According to PBEsol ΔSCF on r2SCAN+rVV10 geometries, a surface Ir atom (bonded to 9 Ir, and to Br of the adsorbate; 1.2 Å below the adsorbate-free surface's top heavy atom; one of 2 alike) beside reacted HBr (split into Br (on Ir) and H (on O)) on Ir(111), with a quarter layer of O in fcc hollows (2×2) (coverage 0.98 per nm²) (remark: other products may be lower) has an E_B(Ir 4f7/2) (E_F = 0, calibrated to one experimental line) of 60.34 eV and a ΔE_B(Ir 4f7/2) relative to the substrate line of -0.47 eV.